## CsNaAgF6 in C2
r2SCAN shifted to the HSE06 gap results
calculated onset above band gap: 0.02 eV
onset of direct absorption at 10 per μm: 3.66 eV
direct absorption at 589 nm: 0.00 per μm
efficiency of an ideal solar cell 0.5 μm thick by direct absorption: 4.3 %

## hexagonal Cu<sub>6</sub>GeNbS<sub>8</sub> in #186
DFT-r2SCAN results
states at the Fermi level: 0.43 per eV per atom

## orthorhombic CsLaMnTe3 in Cmcm
DFT-HSE06 results
calculated band gap: 2.4 eV

## monoclinic Na<sub>3</sub>PaSn<sub>2</sub>Te<sub>6</sub> in #12
r2SCAN+rVV10 shifted to the HSE06 gap results
refractive index at 589 nm (perpendicular to the ab plane): 3.07
refractive index at 589 nm (along b): 3.92
refractive index at 589 nm (along a): 4.02

## hexagonal LaGaBi<sub>2</sub> in #191
r2SCAN+rVV10 results
resistivity times mean free path along worst axis: 50.6 ×10⁻¹⁶ Ω m²

## tetragonal Pd<sub>5</sub>ZnS in #123
DFT-r2SCAN results
elastic constant (C11): 219 GPa
elastic constant (C12): 144 GPa
elastic constant (C13): 128 GPa
elastic constant (C33): 225 GPa
elastic constant (C44): 46.5 GPa
elastic constant (C66): 81.3 GPa

## monoclinic Pb<sub>2</sub>TmSbO<sub>6</sub> in #12
DFT-r2SCAN results
remark: 4f levels left out
energy above hull: 24 meV/atom
density: 9.48 g/cm³
formation energy with spin-orbit coupling: -2.040 eV/atom

## monoclinic P<sub>2</sub>Te<sub>4</sub>O<sub>13</sub> in #14
r2SCAN+rVV10 results
mean Bader charge (P): 3.86 e
mean Bader charge (Te): 2.53 e
mean Bader charge (O): -1.37 e

## rhombohedral Y<sub>3</sub>MnRh<sub>8</sub> in #160
DFT-r2SCAN results
nearest neighbours (Rh–Rh): 2.60 Å
nearest neighbours (Mn–Rh): 2.97 Å
nearest neighbours (Y–Rh): 2.97 Å

## tetragonal Sc<sub>5</sub>MgAu<sub>4</sub> in #123
DFT-r2SCAN results
plasma frequency: 4.66 eV
rms Fermi velocity: 5.02 ×10⁵ m/s
resistivity times mean free path: 11.9 ×10⁻¹⁶ Ω m²
lowest plasma frequency: 3.78 eV
highest plasma frequency: 5.04 eV
resistivity times mean free path along best axis: 10.3 ×10⁻¹⁶ Ω m²

## monoclinic Y<sub>4</sub>FeZn in #15
DFT-r2SCAN results
field gradient Vzz (Fe): -2.71 ×10²¹ V/m²
field gradient's asymmetry (Fe): 0.39
field gradient Vzz (Zn): 2.21 ×10²¹ V/m²
field gradient's asymmetry (Zn): 0.81
quadrupole coupling size (Zn): 6.52 MHz
highest NQR line (Zn): 1.78 MHz

## cubic Cs<sub>2</sub>SnGeI<sub>6</sub> in #225
r2SCAN+rVV10 results
mean electron mass: 0.18 m_e